Simulation summary

With OFR2, we obtain for Nb3WSe8 (#8) (remark: doubtful: it includes the strain energy of another functional's geometry) an E_form of -0.86 eV/atom.
With HSE06, we obtain for Mg4Co3RhSi2 (#38) (remark: doubtful: it includes the strain energy of another functional's geometry) an E_form of -0.18 eV/atom.
With MACE-MPA-0 (machine-learned potential), we obtain for CsRbInBiI6 (#146) an E_form of -1.07 eV/atom.
With HSE06, we obtain for Ca2HfIr3 (#194) (remark: doubtful: it includes the strain energy of another functional's geometry) an E_form of -0.63 eV/atom.
Calculations on ordered Ta0.5Nb0.5W0.5Mo0.5 (#99) with r²SCAN yield an E_form of -0.12 eV/atom.
Calculations on SrCuPtGe2 (I-4m2) with HSE06 (remark: doubtful: it includes the strain energy of another functional's geometry) yield an E_form of -0.60 eV/atom.
Calculations on Ti2RhSi2 (#127) with vdW-DF3-opt1 (remark: doubtful: it includes the strain energy of another functional's geometry) yield an E_form of -0.89 eV/atom.
With GAM, we obtain for NiIn3 (#136) (remark: doubtful: it includes the strain energy of another functional's geometry) an E_form of 0.06 eV/atom.
With rVV10+SOC, we obtain for YTiPt (P-62m) an E_form of -0.78 eV/atom.
Calculations on Mn6Fe3Co2Ge (#65) with r²SCAN (remark: doubtful: it includes the strain energy of another functional's geometry) yield an E_form of 0.02 eV/atom.
Calculations on KMnSb (P4/nmm) with r²SCAN (remark: not the ground state; doubtful: it includes the strain energy of another functional's geometry) yield an E_form of -0.42 eV/atom.
Calculations on LaCdGa2Al4 (#123) with BEEF-vdW yield an E_form of -0.16 eV/atom.
With PBEsol+D3, we obtain for AgCu2Al2 (#127) (remark: doubtful: it includes the strain energy of another functional's geometry) an E_form of -0.16 eV/atom.
Calculations on Cs2CuBrCl6 (#139) with SG4 (remark: doubtful: it includes the strain energy of another functional's geometry) yield an E_form of -1.02 eV/atom.
Calculations on CaRu2CP (#63) with mBEEF (remark: doubtful: it includes the strain energy of another functional's geometry) yield an E_form of -0.49 eV/atom.
Calculations on Ca3Ga4Al2 (#12) with PBEsol yield an E_form of -0.46 eV/atom.